Task: estimate the HSE06 result for tetragonal Sr₂Sc₂Bi₂S (I4/mmm).
Answer: average DOS within approximately ±0.4 eV of the Fermi level 0.832 states/eV per atom

Task: estimate the r2SCAN result for tetragonal Ti₃RhZn₂ (1 1 0) (P4mm) (8.8 Å thick layer).
Answer: γ_surf 1.90 J m⁻²

Task: estimate the PBEsol result for a Sn_Ga center in tetragonal ScRu₂Ga₂ (P4/mbm) (site fraction 1/12).
Answer: average DOS within approximately ±0.4 eV of the Fermi level 0.439 states/eV per atom

Task: estimate the HSE06 result for monoclinic HfTiSi₂O₈ (Pm).
Answer: cell length a 4.400 Å, lattice parameter b 2.891 Å and c 8.994 Å

Task: estimate the optPBE-vdW result for tetragonal Sr₄In₂Au₆SnGe₇ (I4̄2m).
Answer: formation energy from the elements -0.47 eV atom⁻¹

Q: What does PBEsol give for a neutral V_Ni center in trigonal Co₂NiAl₃ (P3m1) (54-atom supercell, referenced to the pure elements)?
A: The formation enthalpy is 1.49 eV.

Task: estimate the OFR2 result for tetragonal HfTiNbSn (P4mm).
Answer: average DOS within approximately ±0.2 eV of the Fermi level 0.696 states/eV per atom and mean Fermi speed 3.707 10⁵ m/s

Q: What does PET-OMat-S (machine-learned potential) give for a neutral V_Rh center (site 3 of 3) in tetragonal Ca₂Rh₄Sn₃Sb (P4̄m2) (30-atom supercell, referenced to the pure elements)?
A: The formation enthalpy is 0.98 eV.

Q: What does PBEsol give for Hg4ZnSe2Te3 (R3m)?
A: The elastic stiffness coefficient c44 is 13.67 GPa, the Poisson's ratio νH in the Hill approximation is 0.356, the isotropic aggregate VP is 2.926 km s⁻¹, the polycrystalline shear wave velocity is 1.384 km s⁻¹ and the Debye temperature from elastic wave velocities is 147.8 K.

Q: What does GAM give for Lu substituting for Ba in Ba2LaRuO6 (P-1) (1 in 6) (remark: not the ground state)?
A: The total spin magnetic moment of the cell is 7.999 Bohr magnetons.

Task: estimate the HSE06 result for hexagonal TaFeGe (P6̄2m) (remark: doubtful: it includes the strain energy of another functional's geometry).
Answer: formation energy from the elements 0.14 eV atom⁻¹

Q: What does r2SCAN give for Cs2PtHgBr6 (I4/mmm)?
A: The calculated width of the largest electronic gap close to EF is 1.244 eV and the calculated E_LUMO − E_HOMO is 1.244 eV.